Calculations on the etch step (*Ge)GeF3 + HF(g) → *GeH + GeF4(g) (HF breaking the last Ge-Ge back bond; once the site has reacted with 2 F2) on Ge(110) with a monolayer of F (one on each outermost Ge atom) (A_cell = 1.36 nm²) with r2SCAN+rVV10 (remark: may include the relief of strain in an etched pit; other bonds change too) yield a bond length d_Ge–H in the product for the bond formed in the reaction of 1.53 angstrom.